Calculated properties

* clean Mo(110), surface Mo atom (bonded to 10 Mo, and to Si of the adsorbate; level with the adsorbate-free surface's top heavy atom) beside reacted SiMeCl3 (split into CH3Si (on Mo) and 3 × Cl (on Mo)), adsorbed at an areal density of 0.89/nm²: r²SCAN+rVV10 (remark: other products may be lower) smallest bond length d(Mo–Mo) 2.64 Å, length of the longest molybdenum–molybdenum bond 3.27 Å, distance from surface Mo to the bonded Si atom of the adsorbate 2.42 Å